DFT results

WMoSSe₃ (space group Pmc2₁), sheet, 3 layers thick by HSE06+D3 → cleaving energy 0.4 J/m^2
Cu2CdGeSe4 (space group Pmn21), (010) surface, 13.7 Å film by hybrid DFT (HSE06) → ionisation energy 5.5 eV
Pb₇SeTe₆ (space group I4/mmm), neutral Pb monovacancy (site 2 of 4), relative to the pure elements, supercell of 28 atoms by vdW-DF2 (remark: doubtful: it includes the strain energy of another functional's geometry) → defect formation enthalpy ΔHf 1.8 eV
Zr₄NbC₅ (space group R3̄m), neutral C monovacancy (site 2 of 3), 30-atom simulation cell by DFT (r2SCAN) → average outward displacement of the defect's nearest neighbors 0.108 Å, displacement d_max of the most displaced host atom 0.108 Å
Ga₃AlPAs₃ (space group P3m1), S at the P position, substitution level 1/4 by GAM (remark: doubtful) → total spin magnetic moment of the cell 0.379 μ_B, largest atomic spin magnetic moment 0.032 μ_B
Ta6Zn7 (space group R-3m), (10-11) surface, 12.8 Å film by r²SCAN+SOC (remark: doubtful: it includes the strain energy of another functional's geometry) → surface energy 2.6 J/m^2
FeIr₄ (space group C2/m), Al at the Fe position, substitution level 1/6 by MACE-MPA-0 (machine-learned potential) → substitutional energy -1.1 eV
Ni₆Ga₈Al (space group R3̄), Zn at the Ga position (6-fold site), substitution level 1/16 by HLE17 → D(E) averaged from about 0.4 eV below to about 0.4 eV above EF 0.282 states/eV per atom
V₆MnIn (space group Pm3̄), Zn at the Mn position, substitution level 1/4 by DFT (r2SCAN) → D(E) averaged from about 0.4 eV below to about 0.4 eV above EF 1.027 states/eV per atom
SrMgBi₂ (space group I4/mmm) by DFT (r2SCAN) → mean atomic volume 32 Å3/atom
YSc₄In₃N₈ (space group C2/m), neutral N monovacancy (next to 1 In and 5 Sc), relative to the pure elements, supercell of 32 atoms by hybrid DFT (HSE06) (remark: doubtful: it includes the strain energy of another functional's geometry) → defect formation enthalpy ΔHf 3.5 eV
Cs₂UBr₆(111) (space group Fm3̄m), t_film = 6.4 Å by DFT-PBEsol (remark: doubtful) → D(E) averaged from about 0.2 eV below to about 0.2 eV above EF 1.119 states/eV per atom, DOS spin polarization near EF 100 %
Ti₆Sn₂O(111) (space group Fm3̄m), t_film = 4.8 Å by r²SCAN+D3(BJ) → D(E) averaged from about 0.2 eV below to about 0.2 eV above EF 1.137 states/eV per atom
Zr₄AlC₂Sb(112̄0) (space group P6̄m2), t_film = 6.7 Å by DFT (LDA) (remark: doubtful: it includes the strain energy of another functional's geometry) → surface energy 2.1 J/m^2
SrV₃O₇ (space group Pmmn), Mn at the vanadium position (10-fold site), substitution level 1/12 by DFT (r2SCAN) → total spin magnetic moment of the cell 14 μ_B, largest atomic spin magnetic moment 2.342 μ_B
Pt2TeSe3 (space group Pmc21) by MS1 → D(E) averaged from about 0.4 eV below to about 0.4 eV above EF 0.332 states/eV per atom
Ti₂Co₃NiAl₁₀ (space group Amm2) by MACE-MPA-0 (machine-learned potential) → incompressibility 129 GPa
Sr₂TaO₄(100) (space group I4/mmm), t_film = 10.0 Å by LDA (VWN) → D(E) averaged from about 0.2 eV below to about 0.2 eV above EF 0.370 states/eV per atom
ilmenite CdSnO3 (space group R-3), P substituting for Cd, 1 in 8 by hybrid DFT (HSE06) (remark: doubtful: it includes the strain energy of another functional's geometry) → substitutional energy 1.9 eV
LiSc₂NbO₆ (space group R3), W at the Nb position, substitution level 1/4 by DFT-PBEsol → total spin magnetic moment of the cell 1 μ_B
ScTaAl₄ (space group F4̄3m), neutral Sc monovacancy, 24-atom simulation cell by hybrid DFT (HSE06) → D(E) averaged from about 0.4 eV below to about 0.4 eV above EF 0.327 states/eV per atom
RbCu₂I₃ (space group Pnma), Cs at the Rb position, substitution level 1/8 by vdW-DF2 (remark: doubtful: it includes the strain energy of another functional's geometry) → substitutional energy -0.2 eV
KSnFBr₂ (space group P2₁/m) by rVV10 → theoretical electronic band gap 2.7 eV
TaMnTe2, neutral Te vacancy (4-fold site) in a sheet, 32-atom cell by DFT-PBEsol → D(E) averaged from about 0.4 eV below to about 0.4 eV above EF 0.681 states/eV per atom, DOS spin polarization near EF 6.44 %, total spin magnetic moment of the cell 2.864 μ_B, largest atomic spin magnetic moment 2.212 μ_B
In₂GaP₂Sb(100) (space group I4̄m2), t_film = 6.3 Å by SCAN+rVV10 (remark: doubtful) → workfunction 4.7 eV
Nb₂Pd₉Bi (space group P4/mmm), neutral Pd monovacancy (site 1 of 4), relative to the pure elements, supercell of 24 atoms by r²SCAN-L (remark: doubtful: it includes the strain energy of another functional's geometry) → defect formation enthalpy ΔHf 0.5 eV
K2CaCdSb2 (space group P-4m2), Bi substituting for Cd, 1 in 4 by DFT (r2SCAN) → substitutional energy 1.4 eV
Ba₂CN₂I₂ (space group C2/m), neutral Ba monovacancy, 28-atom simulation cell by DD-r²SCANH → theoretical maximum bandgap in the neighbourhood of the Fermi energy 3.356 eV, total spin magnetic moment of the cell 2 μ_B, largest atomic spin magnetic moment 0.423 μ_B
Hf₂NbSiC₄ (space group Pmc2₁), neutral Si monovacancy, relative to the pure elements, supercell of 32 atoms by DFT-PBEsol → defect formation enthalpy ΔHf 4.3 eV
Mg₂CdHgTe₄ (space group I4̄), neutral Mg monovacancy (site 2 of 2), 32-atom simulation cell by hybrid DFT (HSE06) → theoretical maximum bandgap in the neighbourhood of the Fermi energy 1.740 eV, theoretical ε(lowest unoccupied) − ε(highest occupied) 0.000 eV
TaNbN₂(112̄0) (space group P6̄m2), t_film = 5.9 Å by DFT-PBEsol → D(E) averaged from about 0.2 eV below to about 0.2 eV above EF 0.612 states/eV per atom
Sc₄Te₃SeCl₄ (space group Fmm2) by r²SCAN+D3(BJ) (remark: doubtful) → hole eff. mass (directional harmonic avg.) 0.388 m_e